DFT results

compound	space group	case	functional	remark	result
Si	Fd-3m, no. 227	selenium replacing silicon at the Shockley partial of 90° character, Burgers vector 1/6⟨112⟩, line along ⟨110⟩, glide plane (111), core structure: glide set, with the single-period reconstruction, one defect per 15.4 Å of line	DFT (r2SCAN)	this method missed its lab check; the clean core has a lower form, which was corrected for	binding energy to the dislocation (positive = attractive) for a mid-gap Fermi level, charge state 0 at the core and +1 in the bulk 1.26 eV; defect–dislocation binding energy for q = +1, positive for attraction 1.07 eV; defect–dislocation binding energy for q = 0, positive for attraction 1.46 eV
GaAl3P4	P-43m, no. 215	Cu substitutional on Ga, an ordered alloy, in the growth that favours it most, with chemical potentials relative to the elements of -0.08 eV for Cu and -0.84 eV for Ga	r2SCAN with HSE06 band edges	not checked against measurements	ΔE_f(q = +1) with the Fermi energy at the VBM 1.69 eV; ΔE_f(q = 0) with the Fermi energy at the VBM 1.85 eV; ΔE_f(q = -1) with the Fermi energy at the VBM 2.65 eV; ΔE_f(q = -2) with the Fermi energy at the VBM 3.96 eV; defect formation energy at mid-gap 1.49 eV
monoclinic HfO2	-	Nb–Y defect pair (Nb_Hf–Y_Hf), charge +1, spin 1/2, about C1 symmetry, nucleus: Y with 7 O at 2.16 to 2.37 Å, part of the defect, 2.37 Å from the atom with the most spin	hybrid DFT (HSE06)	the isotropic part lacks core polarization	isotropic HFCC of ⁸⁹Y 2.88 MHz; Y-89 axial HFCC b (A∥ = a_iso + 2b) -0.16 MHz
a-In–Ga–Zn–O with cation ratio In:Ga:Zn = 1:4:1	-	Ga atom (bonded to 4 O; to 5 O without the defect; 2.50 Å from the defect) at interstitial H (charge -1; as a hydroxyl; nearest metals Ga at 2.5 Å, Ga at 2.5 Å, Ga at 2.7 Å, Ga at 2.9 Å and Zn at 2.9 Å)	DFT (r2SCAN)	such values missed their lab check; a learned potential made the glass; metals trap two of the electrons, and in HSE06 such forms are almost never as stable as charge +1; includes a lasting rearrangement of the glass	nuclear quadrupole coupling constant C_Q of ⁷¹Ga -21.5 MHz; electric field gradient asymmetry parameter 0.59
Ge-Ge + 2H complex at a regular bond near the nitrided GeO2/Ge(001) interface	-	1.1 Å into the Ge from interface 2	HISS	one site in one model; one charge is only metastable; the same calculation in HSE06 missed its lab check	E_t − E_v (+1/0), Ge -0.11 eV
InGaZnO4	P2/m, no. 10	Tc substitutional on Ga, Ga and Zn ordered in rows, charge +1, spin 3/2, about Cs symmetry, nucleus: In with 6 O at 2.13 to 2.23 Å, 3.66 Å from the atom with the most spin, mean of 2 alike	PBEsol on HSE06 geometries	-	local spin population from Voronoi analysis 0.007 electrons
amorphous SiO2/amorphous InGaZnO4 heterostructure	-	Ga atom (bonded to 5 O at 1.80 to 2.19 Å; 4.1 Å from the defect's centre; 0.9 Å into the amorphous InGaZnO4 from the interface) at C on O's site with added H (charge +7; 4.5 Å into the amorphous InGaZnO4 from the interface) in a stack	PBEsol ΔSCF on HSE06 geometries	atoms' shifts narrowly missed their lab check; one small model of the interface; includes a wider rearrangement of the stack; an unsure alignment; atoms move off their sites	Ga 2p core-level shift with respect to the mean binding energy in the interior of a-InGaZnO4 without the defect 1.44 eV; Ga 2p core-level shift in the initial-state approximation, relative to the average for atoms inside the amorphous InGaZnO4 in the absence of the defect 1.23 eV; final-state contribution to the Ga 2p core-level shift relative to the mean line inside defect-free amorphous InGaZnO4 0.21 eV
H2O2 adsorbed on Ir(111) precovered with 1.9 hfac per nm²	-	1.61 nm² cell, hfac: hexafluoroacetylacetonate	optB88-vdW//rev-vdW-DF2	the same calculation in rev-vdW-DF2 missed its lab check on clean surfaces; an adsorbed state may be short-lived; the clean surface's cell may differ in width	shift in adsorption energy vs. the clean surface (positive if weaker) -0.26 eV
bare monoclinic ZrO2(001)	-	C atom (in C5H7O2; bonded to O and 2 C; one of 2 alike) of reacted acetylacetone (enol) (split into C5H7O2 (on Zr) and H (on O)), coverage 0.93 per nm²	PBEsol ΔSCF on r2SCAN+rVV10 geometries	its lab check passed, but had no case like this; the surface is metastable, as it has a lower form; other products may be lower; less sure, as electrons probably drifted into a level that the hole pulls down	C 1s binding energy (referenced to the vacuum level of the adsorbate-free surface, calibrated to one measured line) 292.85 eV
cubic GaAs	-	Sn–vacancy defect pair (Sn_Ga–V_Ga), charge -1, spin 1/2, about C1 symmetry, nucleus: Ga with 4 As at 2.45 to 2.48 Å, 2.45 Å from the atom with the most spin	PBEsol on HSE06 geometries	probably depends on the cell's size; sensitive to the k-mesh; the isotropic part lacks core polarization	Fermi contact term for ⁶⁹Ga -14.5 MHz; axial hyperfine coupling constant b of ⁶⁹Ga (with A∥ = a + 2b) 2.15 MHz
H_i point defect near the interface of a-Al2O3 on a-InGaZnO4	-	5.2 Å into the amorphous Al2O3 from interface 2, bonded to 1 O at charge +1, bonded to 1 Al at charge -1	TASK	one site in one model; one charge is only metastable; its depth differs with its charge; the same calculation in HSE06 missed its lab check	thermodynamic transition level ε(+1/-1) relative to the valence band maximum of amorphous InGaZnO4 2.92 eV
AlN	P63mc	C on N's site at the perfect basal screw dislocation, Burgers vector 1/3⟨11-20⟩, line along ⟨11-20⟩, core structure: shuffle set, in the middle of a six-membered ring, one defect per 12.4 Å of line	HSE06 on r2SCAN geometries	not checked against measurements	0/-1 charge-state transition energy in the bulk crystal, away from the dislocation, referenced to the bulk valence band edge 1.66 eV
alpha-Al2O3	R-3c, no. 167	C–Ca defect pair (C_O–Ca_Al), charge +1, atom: Ca with 5 O at 2.11 to 2.54 Å and 1 C at 2.46 Å, part of the defect	PBEsol ΔSCF on r2SCAN geometries	such values missed their lab check, which had only other elements	Ca 2p core-level binding energy shift relative to substitutional Ca on the Al site in charge state -1 1.65 eV
sphalerite-structure ZnO:(Li,Ga) with 16.7 at.% Li and 16.7 at.% Ga relative to all cations	-	stress-free, one quasi-random Zn32Li8Ga8O48 cell	HSE06 on r2SCAN+rVV10 geometries	not checked against measurements	energy above the wurtzite phase 1.5 meV per formula unit
pristine Cu2O (111) facet	-	Cl atom (in Cl2HSi; bonded to Si) of reacted SiHCl3 (split into Cl2HSi (on Cu and O) and Cl (on Cu)), coverage 0.81 per nm²	r2SCAN ΔSCF on r2SCAN+rVV10 geometries	not checked against measurements; another termination may be more stable; the surface is metastable, as it has a lower form; includes a rearrangement of the slab; other products may be lower	Cl 2p3/2 BE shift, initial-state part (reference: Cl bonded to Si in gas-phase SiHCl3) 0.48 eV
CH2CHCH2 on IrSi(011) (axes b < a < c), Si termination, precovered with 5.1 Cl per nm²	-	1.57 nm² cell	RPBE//rev-vdW-DF2	the same calculation in rev-vdW-DF2 missed its lab check on clean surfaces	formation energy referenced to gas-phase CH4 and H2 4.29 eV; shift in adsorption energy vs. the clean surface (positive if weaker) 1.37 eV
amorphous Si30B8O72 (borosilicate glass, 4 B : 15 Si)	-	reaction B-O + HCl → B-Cl + H-O of one molecule with one B-O bond, at one 1.36 Å bond picked as typical, with the attacked B bonded to 3 O, and the leaving O to 1 B and 1 Si at an angle of 149° to the bond	r2SCAN+rVV10	not checked against measurements; the glass is a bond-switching model	E(pre-reaction complex) − E(empty glass) − E(free molecule) -0.28 eV
beta-Si3N4	P63/m, no. 176	Hf–Hf defect pair (Hf_Si–Hf_Si), charge -2, atom: N with 1 Si at 1.63 Å and 2 Hf at 1.99 to 2.00 Å, 2.0 Å from the defect	HSE06 ΔSCF on r2SCAN geometries	such values missed their lab check	N 1s binding energy shift with respect to the corresponding site in the pristine bulk -2.95 eV; N 1s binding energy minus its site-averaged value in the defect-free lattice -2.85 eV
TaB2	P6/mmm, no. 191	Mn substitutional on Ta	DFT (r2SCAN)	not checked against measurements; the ideal crystal is unstable in this method	defect formation energy of dissolved Mn, chemical potentials fixed by bulk Mn and bulk Ta 0.66 eV
α-cristobalite SiO2(101) surface with 4.9 single silanol groups per nm²	-	band of the bend of OH bonded to Ru and Si (one mode per cell) at the reacting site before the step O-Ru(EtCp)* + N2H4 → O-Ru(NHNH2)* + EtCpH (earlier: Ru(EtCp)(dmpd) binds at O-H and loses dmpd as Hdmpd; dmpd = 2,4-dimethylpentadienyl), 1.6 nm² cell	r2SCAN+rVV10	such values missed their lab check in r2SCAN+rVV10	harmonic frequency ω 969 1/cm
the aqueous cleavage of the Al-N bond of Al(OH)2(H2O)-NHAl(OH)2(H2O) (a cluster model of AlN) by acid hydrolysis with H3O⁺	-	3 further explicit waters, etchant at 1 mol/L, hydrolysis	PBE0-D3(BJ)/SMD//B3LYP-D4	this method missed its lab check; includes the metal's uptake of water; the metal may hold too few waters; forms with a further bridge, which can be much lower, were left out	G_rel of the product complex (25 °C, reference: infinitely separated reactants) -83.4 kJ/mol
interstitial Al atom in sp²-bonded a-BN	-	charge +1, Fermi level at mid-gap, mean over cells' lowest sites	DFT (r2SCAN)	not checked against measurements; the glass is a bond-switching model; the glass settled further in some cells	heat of solution relative to bulk Al -2.66 eV; E_sol (ref. free Al atom) -6.24 eV
reaction AlH2(acac)* → AlH(acac)* + H* on Co(0001)	-	acac: acetylacetonate	optB88-vdW//rev-vdW-DF2	the same calculation in rev-vdW-DF2 missed its lab check	activation barrier relative to the adsorbed reactant 0.03 eV; E_TS − E(gas-phase reactant) -1.80 eV
ZrSiO4	I41/amd	F on O's site next to a vacancy of Si, in its lowest form at each charge	hybrid DFT (HSE06)	the supercell may bias an open shell's anisotropy; not checked against measurements	formation energy change ΔE_form of the defect in charge state 0 for a -1.5% hydrostatic change in cell volume 60 meV; formation energy change ΔE_form of the defect in charge state 0 for a +1.5% hydrostatic change in cell volume -86 meV; E_form(ε_biax = -2%) − E_form(ε_biax = 0), (001) plane, q = 0 84 meV; E_form(ε_biax = +2%) − E_form(ε_biax = 0), (001) plane, q = 0 -212 meV; change in defect formation energy at -1% strain under uniaxial stress along [100] for charge state 0, most favorable orientation -12 meV; change in defect formation energy at +1% strain under uniaxial stress along [100] for charge state 0, most favorable orientation -89 meV